Calculated properties

1. reaction Ta(N(CH3)2)4(NH3)* → Ta(HN(CH3)2)(N(CH3)2)3(NH2)* on N-terminated ε-TaN(10-11): rev-vdW-DF2 (remark: a reactant or product has no intact minimum; further bonds break past the saddle) N-H distance in the transition state (breaking bond) 1.26 Å, N-H distance in the transition state (forming bond) 1.35 Å, magnitude of the transition state's imaginary frequency (rigid slab) 1245 cm-1, net Bader charge on the adsorbate in the transition state -0.06 e, zero-point correction to the forward barrier -0.15 eV